DFT results

## Ba4Sn3O10 (I4/mmm, tetragonal)
HSE results
clamped-ion dielectric permittivity ε(∞): 3.99
index of refraction: 2.00
birefringence: 0.007
sub-gap reflectivity R: 0.111
αe: 30.5 Å³ per formula unit

## CaLa2SnO6 (R-3, rhombohedral)
HSE results
clamped-ion dielectric permittivity ε(∞): 3.92
index of refraction: 1.98
birefringence: 0.068
sub-gap reflectivity R: 0.108
αe: 17.0 Å³ per formula unit

## arupite (Ni3(PO4)2·8H2O)
HSE results
clamped-ion dielectric permittivity ε(∞): 2.67
index of refraction: 1.64
birefringence: 0.054
sub-gap reflectivity R: 0.058
αe: 24.3 Å³ per formula unit
lab value: refractive index = 1.632 (arupite, at 589 nm, least principal value)

## HfP2O7 (Pa-3)
r²SCAN results
remark: has imaginary modes
clamped-ion dielectric permittivity ε(∞): 2.66
index of refraction: 1.63
birefringence: 0.000
sub-gap reflectivity R: 0.058
αe: 12.7 Å³ per formula unit
max. polar LO freq.: 1283 cm^-1

## perovskite YGaO3
HSE results
clamped-ion dielectric permittivity ε(∞): 4.01
index of refraction: 2.00
birefringence: 0.026
sub-gap reflectivity R: 0.111
αe: 6.56 Å³ per formula unit

## IrSe2 (Pnma)
r²SCAN results
clamped-ion dielectric permittivity ε(∞): 17.7
vibrational part of the static dielectric constant: 1.93
index of refraction: 4.21
birefringence: 0.457
sub-gap reflectivity R: 0.380
αe: 12.0 Å³ per formula unit

## BaSrZnP2 (Cmc21, orthorhombic)
HSE results
clamped-ion dielectric permittivity ε(∞): 8.23
index of refraction: 2.87
birefringence: 0.039
sub-gap reflectivity R: 0.233
αe: 22.4 Å³ per formula unit

## SrLaMnTaO6 (Pc)
HSE results
clamped-ion dielectric permittivity ε(∞): 4.22
index of refraction: 2.05
birefringence: 0.023
sub-gap reflectivity R: 0.119
αe: 16.4 Å³ per formula unit

## Ca3N2 (R-3c, rhombohedral)
r²SCAN results
clamped-ion dielectric permittivity ε(∞): 6.00
vibrational part of the static dielectric constant: 9.48
index of refraction: 2.45
birefringence: 0.254
sub-gap reflectivity R: 0.177
αe: 13.5 Å³ per formula unit

## Mg2ScWO6 (P1, triclinic)
r²SCAN+U and HSE06 results
clamped-ion dielectric permittivity ε(∞): 4.14
vibrational part of the static dielectric constant: 13.6
index of refraction: 2.04
birefringence: 0.053
sub-gap reflectivity R: 0.116
αe: 13.4 Å³ per formula unit

## Ge2SiS6 (Ibam, orthorhombic)
r²SCAN results
remark: has imaginary modes
clamped-ion dielectric permittivity ε(∞): 5.29
index of refraction: 2.30
birefringence: 0.072
sub-gap reflectivity R: 0.155
αe: 30.4 Å³ per formula unit
max. polar LO freq.: 613 cm^-1

## PbFe3(P2O7)2 (P21/c)
r²SCAN+U and HSE06 results
clamped-ion dielectric permittivity ε(∞): 3.12
vibrational part of the static dielectric constant: 9.05
index of refraction: 1.77
birefringence: 0.031
sub-gap reflectivity R: 0.077
αe: 26.0 Å³ per formula unit

## C4H3Cl4O4Rb (P-1, triclinic)
HSE results
clamped-ion dielectric permittivity ε(∞): 2.50
index of refraction: 1.58
birefringence: 0.113
sub-gap reflectivity R: 0.051
αe: 19.3 Å³ per formula unit

## Na2PdF4 (P21/c)
r²SCAN results
clamped-ion dielectric permittivity ε(∞): 2.35
vibrational part of the static dielectric constant: 2.97
index of refraction: 1.53
birefringence: 0.089
sub-gap reflectivity R: 0.044
αe: 6.96 Å³ per formula unit

## CaO2 (I4/mmm, tetragonal)
HSE results
clamped-ion dielectric permittivity ε(∞): 3.02
index of refraction: 1.74
birefringence: 0.071
sub-gap reflectivity R: 0.072
αe: 3.45 Å³ per formula unit
lab value: refractive index = 1.895 (tetragonal, at 589 nm)

## MgZn2CrN4 (Pmn21, orthorhombic)
r²SCAN results
clamped-ion dielectric permittivity ε(∞): 7.69
vibrational part of the static dielectric constant: 7.49
index of refraction: 2.77
birefringence: 0.160
sub-gap reflectivity R: 0.221
αe: 15.2 Å³ per formula unit